Computed values

With r2SCAN, we obtain for Ag2 Al2 S6 Sn1 in C2/m (300 K) a κ<sub>lat</sub> of 3.0 W/(m K), an isotopically pure κ<sub>ph</sub> of 3.1 W/(m K), a lattice thermal conductivity of a polycrystal with 100 nm grains of 2.4 W/(m K), a thermal diffusivity of the lattice of 1.8 mm²/s and an anharmonic phonon line width in % of frequency (heat-capacity-weighted average) of 4.7.
With r2SCAN+rVV10, we obtain for Ba2 Ge1 Rh1 in R3m a Bader volume averaged over Ba sites of 46.4 Å³, a Bader volume averaged over Rh sites of 27.1 Å³ and a Bader volume averaged over Ge sites of 24.6 Å³.
Calculations on CaLaMg2Au4 in P4/mmm with r2SCAN yield a magnitude of the Au quadrupole coupling constant of 19.3 MHz and a highest ν<sub>NQR</sub>(Au) of 10.3 MHz.
Calculations on AuSn2P in R3m with r2SCAN yield a V<sub>zz</sub> at the Au nucleus of -9.58 ×10²¹ V/m², a (V<sub>xx</sub> − V<sub>yy</sub>)/V<sub>zz</sub> at the Au site of 0.00, a magnitude of the Au quadrupole coupling constant of 127 MHz and a highest ν<sub>NQR</sub>(Au) of 63.3 MHz.
With r2SCAN shifted to the HSE06 gap, we obtain for K1 O8 Ru1 V2 in C2/m a calculated onset energy in excess of the band gap E<sub>g</sub> of 0.01 eV, a lowest photon energy with direct absorption coefficient α<sub>dir</sub> ≥ 10 μm⁻¹ of 2.58 eV, a 589 nm absorption coefficient due to k-conserving transitions of 0.00 per μm and an ideal solar conversion efficiency of a 0.5 micron thick PV cell without phonon-assisted absorption of 16.1 %.
With r2SCAN+SOC, we obtain for Fe2 Mo1 Rh5 in I4/mmm a magnetocrystalline anisotropy energy per unit volume of -1.29 MJ/m³ and a magnetic anisotropy energy (MAE) of -0.44 meV per magnetic atom.
Calculations on Mo1 Se6 Te2 W3 in P-6m2 with HSE06+SOC yield an undoped electrical conductivity over relaxation time along the c axis at 600 K of 4.6e-05 ×10¹⁸ per Ω m s and an undoped electrical conductivity over relaxation time along the c axis at 900 K of 0.0023 ×10¹⁸ per Ω m s.
Calculations on Au1 Ca2 Ga7 in P-4m2 with r2SCAN yield a V<sub>zz</sub> at the Au nucleus of -14.5 ×10²¹ V/m² and a (V<sub>xx</sub> − V<sub>yy</sub>)/V<sub>zz</sub> at the Au site of 0.00.
With HSE06+SOC, we obtain for 3R-CaGe2 in R-3m a thermoelectric power of the undoped crystal at 300 K of -23 μV K⁻¹, a thermoelectric power of the undoped crystal at 600 K of -39 μV K⁻¹ and a thermoelectric power of the undoped crystal at 900 K of -48 μV K⁻¹.
Calculations on Cr2 Ni1 O4 in Ima2 with r2SCAN yield a Curie-Weiss temperature θ<sub>CW</sub> of -382 K. In the lab, Cr2 Ni1 O4 (phase not stated) shows a Curie-Weiss temperature of -470 K.
With r2SCAN+SOC, we obtain for Sc3 Ti1 in P6<sub>3</sub>/mmc a magnetocrystalline anisotropy energy per unit volume of -0.034 MJ/m³ and a magnetic anisotropy energy (MAE) of -0.020 meV per magnetic atom.
With r2SCAN+rVV10, we obtain for hexagonal WS<sub>2</sub> (0001) on top of trigonal GaPO<sub>4</sub> (0001) a shortest film–substrate distance of 2.74 Å and an interface dipole potential step ΔV of -0.72 eV.
With r2SCAN with HSE06 band edges, we obtain for interstitial Sc in Y3ScO6 in R-3 (in the growth that favours it most) a formation energy for E<sub>F</sub> in the middle of the band gap of -1.17 eV.
Calculations on Sc5IrGa2 in I4/mcm with r2SCAN yield a V<sub>zz</sub> at the Ir nucleus of -7.52 ×10²¹ V/m², a (V<sub>xx</sub> − V<sub>yy</sub>)/V<sub>zz</sub> at the Ir site of 0.00, a magnitude of the Ir quadrupole coupling constant of 148 MHz and a highest ν<sub>NQR</sub>(Ir) of 74.2 MHz.
With r2SCAN+rVV10 with HSE06 band edges, we obtain for Pd<sub>i</sub> in O3 Pd1 Se1 in P2<sub>1</sub>/m an acceptor level (0/1−) below E<sub>c</sub> of 0.33 eV, a double acceptor level (1−/2−) above E<sub>v</sub> of 2.78 eV and a double acceptor level (1−/2−) below E<sub>c</sub> of 0.06 eV.
With optB86b-vdW, we obtain for C15 MgCu<sub>2</sub> a longitudinal velocity of sound of 5.01 km s⁻¹, a transverse sound velocity of 2.56 km s⁻¹ and a Θ<sub>D</sub> of 351 K. When it is measured, the Debye temperature is 336 K (C15, from elastic constants).
With r2SCAN+SOC, we obtain for valence-band holes in Ba2 S6 Ti1 Zr1 in R-3m (remark: The undoped crystal's own electrons and holes change the coefficient by 10 μV/K or more up to 10¹⁸ per cm³ at 300 K, up to 10¹⁹ at 600 K and up to 10²⁰ at 900 K, and the second set's often at heavier doping and lower temperature too. Those values, of which some even have their sign reversed, hang on the gap, and on giving electrons and holes the same relaxation time. r2SCAN usually makes a gap too narrow. HSE06 gives these bands a gap of 0.64 eV) a thermoelectric power (TEP) at 900 K with doping of 1e+19 per cubic centimetre of -7 μV K⁻¹.
With r2SCAN with HSE06 band edges, we obtain for O<sub>P</sub> in Mn1 P4 in Cc (4a site at (0.2, 0.25, 0.44)) a N<sub>unpaired</sub> (q = +1) of 2.
With r2SCAN, we obtain for Cu2 Pd6 Pt1 in P4<sub>2</sub>/mnm a V<sub>zz</sub> at the Pt nucleus of -1.62 ×10²¹ V/m² and a (V<sub>xx</sub> − V<sub>yy</sub>)/V<sub>zz</sub> at the Pt site of 0.65.
Calculations on Nb on Ti's site in HfTiO4 in I41/a with r2SCAN with HSE06 band edges (remark: further charges may be stable) yield a donor level (1+/0) above E<sub>v</sub> of 4.14 eV and a donor level (1+/0) below E<sub>c</sub> of 0.83 eV.
With r2SCAN, we obtain for O7 Sc1 Si2 Y1 in C2 a √⟨u_a²⟩ of Y at 298 K of 0.064 Å, a u<sub>rms</sub>(Y) along b at 298 K of 0.064 Å, a root-mean-square displacement of yttrium along the c axis at 298 K of 0.083 Å, a √⟨u_a²⟩ of Sc at 298 K of 0.061 Å, a u<sub>rms</sub>(Sc) along b at 298 K of 0.064 Å and a root-mean-square displacement of scandium along the c axis at 298 K of 0.068 Å.
Calculations on Ti3AlC2 in P63/mmc with HSE06+SOC yield an undoped Seebeck coefficient at 300 K in the density-of-states scattering model of 6 μV K⁻¹.
With r2SCAN, we obtain for Ir-193 Mossbauer data on Ir1 La1 Rh1 Si2 in I-4m2 an iridium quadrupole splitting Δ of -1.17 mm/s, a V<sub>zz</sub> at the Ir nucleus of -7.59 ×10²¹ V/m² and a (V<sub>xx</sub> − V<sub>yy</sub>)/V<sub>zz</sub> at the Ir site of 0.00.
Calculations on glassy Ga<sub>0.07</sub>Sb<sub>0.17</sub>Se<sub>0.76</sub> with r2SCAN with HSE06's shift yield a calculated Tauc-plot optical bandgap of 1.473 eV and a refractive index (1550 nm) of 2.894.